DFT results

C substituting for Si at the Σ9 (221)[1-10] symmetric tilt grain boundary in fluorite CoSi2, solute replacing Si at 2.8 Å from the GB plane, coverage of 1 atom per 1.27 nm²
functional: r²SCAN
remark: not checked against measurements
solute segregation energy, referenced to a substitutional site in bulk CoSi2 (negative values favour segregation): -0.80 eV